mBEEF gives VRuCoAl in P4mm a magnetic moment of 0.3 μB per atom.

DFT-HSE06 gives Gd2BiO2 in I4/mmm (+4.5% shear strain between [100] and [001]) a density of states within about 0.2 eV of the Fermi energy of 0.105 states/eV per atom, a DOS spin polarization near E_F of -1.58 % and a highest spin moment of any atom of 6.924 μ_B.